## layered rock-salt sodium indate, neutral Na vacancy defect (Vac_Na), biaxially strained by +2.4% in the (0001) plane (ordered-cell indices), supercell of 28 atoms, chemical potentials of the pure elements
PBE+D4 results
remark: doubtful: it includes the strain energy of another functional's geometry
E_f: 4.2 eV

## InS (indium(II) sulfide) [P6̄m2, #187], neutral In vacancy defect (Vac_In) (site 1 of 2), in the indium-rich limit, using a cell of 32 atoms
MACE-MPA-0+D3(BJ) (machine-learned potential) results
E_f: 2.7 eV

## Hg3 Mg5 [P6₃/mcm, #193], neutral Hg-on-Mg antisite defect (Hg_Mg) (8-fold site), in the mercury-rich limit, using a cell of 32 atoms
r2SCAN meta-GGA results
E_f: 0.1 eV

## GaIn3N4 [P-43m], neutral In vacancy, 32-atom cell, from the pure elements
SevenNet-0 (machine-learned potential) results
E_f: 6.1 eV

## Au1 Pd1 [R3̄m, #166], neutral Pd vacancy defect (Vac_Pd), in the palladium-rich limit, using a cell of 32 atoms
r2SCAN meta-GGA results
remark: doubtful
E_f: 1.2 eV

## Al1 Ga1 O3 [R32, #155], neutral Ga vacancy defect (Vac_Ga), pure-element reservoirs, 40-atom supercell
r2SCAN meta-GGA results
remark: doubtful: it includes the strain energy of another functional's geometry
E_f: 9.4 eV

## Al7 Cu1 [R3̄m, #166], neutral Al vacancy defect (Vac_Al) (site 3 of 4), in the aluminum-rich limit, using a cell of 32 atoms
MACE-MPA-0 (machine-learned potential) results
E_f: 0.7 eV

## Al2SeS, neutral Se vacancy in a sheet, 36-atom cell, from the pure elements
DFT (PBEsol) results
E_f: 2.7 eV

## NiCu2 [I4/mmm], neutral Ni vacancy, 27-atom cell, Cu-rich
DFT (PBE) results
E_f: 1.3 eV

## Ga1 In3 Se2 Te2 [P3m1, #156], neutral Ga vacancy defect (Vac_Ga), pure-element reservoirs, 32-atom supercell
revPBE+D3 results
remark: doubtful: it includes the strain energy of another functional's geometry
E_f: 2.2 eV

## As1 In2 Sb1 [P4̄m2, #115], neutral Cu in an interstitial position (Cuᵢ), pure-element reservoirs, 32-atom supercell
DFT-LDA results
remark: doubtful: it includes the strain energy of another functional's geometry
E_f: 1.1 eV

## WN (tungsten mononitride) [P6₃/mmc, #194], neutral N vacancy defect (Vac_N), in the tungsten-rich limit, using a cell of 32 atoms
r2SCAN meta-GGA results
E_f: 0.8 eV